First-principles data

| Crystal | Space group | Case | Theory | Calculated bandgap of the Li-filled structure [eV] |
|---|---|---|---|---|
| rhombohedral MgNi₄O₈ | R3m | element: Li | r2SCAN+U | 0.60 |
| triclinic TiV₂O₄ | P-1 | element: Li | r2SCAN+U | 1.48 |